{"formula": "Mo3WS8", "sg": "Pmm2, No. 25", "case": "+2.4% isotropic strain within the (010) plane", "xc": "PET-OMat-S+D3(BJ) (machine-learned potential)", "energy relative to the unstrained structure [meV/atom]": 16.62, "mean biaxial stress (tension positive) [GPa]": 6.053}
{"formula": "Mg3Zn2O5", "sg": "C2/m", "case": "+0.8% biaxial strain in the (001) plane", "xc": "DFT (PBE)", "energy relative to the unstrained structure [meV/atom]": 0.976, "mean biaxial stress (tension positive) [GPa]": 2.190}
{"formula": "cuprous aluminum chloride", "sg": "P-42c, No. 112", "case": "uniaxial ε_[001] = +1%, ε⊥ = 0", "xc": "PBE+D3(BJ)", "energy relative to the unstrained structure [meV/atom]": -0.020, "uniaxial stress σ (positive in tension) [GPa]": 0.313}
{"formula": "Pt4NaKSe3S3", "sg": "Cm, No. 8", "case": "-0.8% isotropic strain within the (001) plane", "xc": "DFT (PBE)", "energy relative to the unstrained structure [meV/atom]": 1.083, "mean biaxial stress (tension positive) [GPa]": -0.779}
{"formula": "rhombohedral molybdenum(IV) sulfide", "case": "+2.25% shear deformation between [0001] and [11-20]", "xc": "SevenNet-l3i5+D3(BJ) (machine-learned potential)", "energy relative to the unstrained structure [meV/atom]": 0.359, "shear stress component [GPa]": 0.291}
{"formula": "Zr3HfO8", "sg": "P-4m2, No. 115", "case": "-4.5% isotropic strain within the (001) plane", "xc": "DFT (PBE)", "energy relative to the unstrained structure [meV/atom]": 84.78, "mean biaxial stress (tension positive) [GPa]": -27.37}
{"formula": "trigonal caesium antimony bromide", "sg": "P-3m1, No. 164", "case": "uniaxial strain ε = -1% along [1-100]", "xc": "MACE-MPA-0+D3(BJ) (machine-learned potential)", "energy relative to the unstrained structure [meV/atom]": 0.213, "uniaxial stress σ (positive in tension) [GPa]": -0.181}
{"formula": "bct elemental tin", "sg": "I4/mmm, No. 139", "case": "uniaxial strain ε = -2.4% along [100]", "xc": "AM05", "remark": "doubtful", "energy relative to the unstrained structure [meV/atom]": 1.666}
{"formula": "Si2CGe", "sg": "P-4m2", "case": "+2% biaxial strain in the (001) plane", "xc": "PET-OMAD-S (machine-learned potential)", "energy relative to the unstrained structure [meV/atom]": 6.583, "mean biaxial stress (tension positive) [GPa]": 3.181}
{"formula": "CaLiP", "sg": "P-62m, No. 189", "case": "-1% isotropic strain within the (0001) plane", "xc": "PET-OMAD-S+D3(BJ) (machine-learned potential)", "energy relative to the unstrained structure [meV/atom]": 1.151, "mean biaxial stress (tension positive) [GPa]": -1.060}
{"formula": "KHg2", "sg": "Imma", "case": "-2.4% uniaxial strain along [100]", "xc": "PET-MAD-S 1.6 (machine-learned potential)", "energy relative to the unstrained structure [meV/atom]": 0.995, "uniaxial stress σ (positive in tension) [GPa]": -0.395}
{"formula": "Ni10ZrBa", "sg": "P6/mmm, No. 191", "case": "-2% isotropic strain within the (0001) plane", "xc": "CHGNet 0.3.0 (machine-learned potential)", "energy relative to the unstrained structure [meV/atom]": 8.557, "mean biaxial stress (tension positive) [GPa]": -5.240}
{"formula": "InSc2YN4", "sg": "I-4m2, No. 119", "case": "+1.5% isotropic strain within the (001) plane", "xc": "PET-OMAD-S+D3(BJ) (machine-learned potential)", "energy relative to the unstrained structure [meV/atom]": 6.232, "mean biaxial stress (tension positive) [GPa]": 5.350}
{"formula": "lead zirconate titanate 50/50", "sg": "P4mm, No. 99", "case": "-1% isotropic strain within the (001) plane", "xc": "DFT (PBE)", "energy relative to the unstrained structure [meV/atom]": 0.815, "mean biaxial stress (tension positive) [GPa]": -0.866}
{"formula": "Cd2SSe", "sg": "P3m1, No. 156", "case": "+1% (0001) biaxial strain, out-of-plane dimension fixed", "xc": "Stillinger-Weber (force field)", "energy relative to the unstrained structure [meV/atom]": 2.281, "mean biaxial stress (tension positive) [GPa]": 1.368}
{"formula": "AlGa3Sb3As", "sg": "Amm2, No. 38", "case": "-1.2% isotropic strain within the (001) plane", "xc": "DFT-LDA", "energy relative to the unstrained structure [meV/atom]": 2.300, "mean biaxial stress (tension positive) [GPa]": -1.169}
{"formula": "Ni3Co3Fe2", "sg": "P-4m2, No. 115", "case": "-0.8% isotropic strain within the (001) plane", "xc": "MEAM (force field)", "energy relative to the unstrained structure [meV/atom]": 1.229, "mean biaxial stress (tension positive) [GPa]": -2.215}
{"formula": "SnTiPb2O6", "sg": "I4mm, No. 107", "case": "uniaxial ε_[100] = +2%, ε⊥ = 0", "xc": "DFT (PBEsol)", "energy relative to the unstrained structure [meV/atom]": 3.673, "uniaxial stress σ (positive in tension) [GPa]": 4.983}
{"formula": "Hg8S5Se3", "sg": "P3m1, No. 156", "case": "uniaxial strain ε = +0.8% along [0001]", "xc": "PET-OMAD-S (machine-learned potential)", "energy relative to the unstrained structure [meV/atom]": 0.339, "uniaxial stress σ (positive in tension) [GPa]": 0.504}
{"formula": "AlFeP2S6", "case": "sheet, -1.2% uniaxial strain along a shortest lattice vector", "xc": "PET-OMat-S (machine-learned potential)", "energy relative to the unstrained structure [meV/atom]": 1.011, "σ2D (uniaxial, tensile positive) [N/m]": -0.927}
{"formula": "MoW2NbSe8", "sg": "Pmm2, No. 25", "case": "uniaxial strain ε = +2% along [001]", "xc": "GFN1-xTB (tight binding)", "energy relative to the unstrained structure [meV/atom]": 3.122, "uniaxial stress σ (positive in tension) [GPa]": 2.613}
{"formula": "epsilon-cobalt monosilicide", "case": "+1.2% isotropic strain within the (001) plane", "xc": "GFN1-xTB (tight binding)", "energy relative to the unstrained structure [meV/atom]": 3.377, "mean biaxial stress (tension positive) [GPa]": 3.835}
{"formula": "Nb2AsP", "sg": "Pc, No. 7", "case": "uniaxial ε_[010] = +1.5%, ε⊥ = 0", "xc": "CHGNet 0.3.0+D3(BJ) (machine-learned potential)", "energy relative to the unstrained structure [meV/atom]": 3.152, "uniaxial stress σ (positive in tension) [GPa]": 3.847}
{"formula": "TiCaB4C4", "sg": "P4/m, No. 83", "case": "-1% isotropic strain within the (001) plane", "xc": "PET-OMat-S (machine-learned potential)", "energy relative to the unstrained structure [meV/atom]": 4.424, "mean biaxial stress (tension positive) [GPa]": -7.685}
{"formula": "BaSb2", "sg": "P21/m", "case": "+2.4% uniaxial strain along [001], other dimensions held", "xc": "DFT (PBEsol)", "energy relative to the unstrained structure [meV/atom]": 2.282, "uniaxial stress σ (positive in tension) [GPa]": 0.876}
{"formula": "WSSe", "case": "2D sheet, uniaxial ε = +4% along the shortest lattice translation", "xc": "GFN1-xTB (tight binding)", "energy relative to the unstrained structure [meV/atom]": 14.76, "σ2D (uniaxial, tensile positive) [N/m]": 3.684}
{"formula": "TiZrBa2O6", "sg": "Fm-3m, No. 225", "case": "-1.6% isotropic strain within the (110) plane", "xc": "LDA+U+SOC", "energy relative to the unstrained structure [meV/atom]": 8.085, "mean biaxial stress (tension positive) [GPa]": -6.288}
{"formula": "Al2AsSb", "sg": "R3m, No. 160", "case": "+3% shear deformation between [1-100] and [0001]", "xc": "PET-OMat-S+D3(BJ) (machine-learned potential)", "energy relative to the unstrained structure [meV/atom]": 1.985, "shear stress component [GPa]": 0.818}
{"formula": "PbSn4Te5", "sg": "I4/mmm", "case": "+1% uniaxial strain along [100]", "xc": "DFT (PBE)", "energy relative to the unstrained structure [meV/atom]": 0.527, "uniaxial stress σ (positive in tension) [GPa]": 0.498}
{"formula": "Sr2TiSnO6", "sg": "P4/mmm", "case": "+6.75% shear strain between [110] and [001]", "xc": "PET-OMat-S (machine-learned potential)", "energy relative to the unstrained structure [meV/atom]": 16.96, "shear stress component [GPa]": 6.198}
{"formula": "Ti2Zr", "sg": "P6/mmm, No. 191", "case": "+1.5% isotropic strain within the (0001) plane", "xc": "EAM (force field)", "energy relative to the unstrained structure [meV/atom]": 6.139, "mean biaxial stress (tension positive) [GPa]": 3.266}
{"formula": "Zn2SrBaO2S2", "sg": "Amm2, No. 38", "case": "-2.25% (001) biaxial strain, out-of-plane dimension fixed", "xc": "DFT (PBEsol)", "remark": "doubtful", "energy relative to the unstrained structure [meV/atom]": 10.46}